Calculations on a surface Mo atom (bonded to 2 O and 10 Mo, and to F of the adsorbate; 1.2 Å below the adsorbate-free surface's top heavy atom; one of 2 alike) beside reacted MoF6 (split into F4Mo (on Mo and O) and 2 × F (on Mo)) on Mo(110) with one threefold-site O atom per two top-layer Mo atoms (2×1 periodicity) (adsorption density 0.89 nm⁻²) with RPBE ΔSCF on r2SCAN+rVV10 geometries (remark: its lab check passed, but had no case like this; other products may be lower) yield a core-level Mo 3d5/2 binding energy (from the Fermi level, calibrated to one measured line) of 228.34 eV and a core-level Mo 3d5/2 binding-energy shift (relative to the substrate's own line) of 0.44 eV.